SCAN gives Cd3ZnS4 (Cm) a calculated direct gap Eg,dir of 1.633 eV. PBE0@PBE predicts that a free-standing 2D crystal of CdTeMoO6 (-1.5% in-plane uniaxial strain perpendicular to the shortest lattice vector) has a calculated direct gap Eg,dir of 5.524 eV.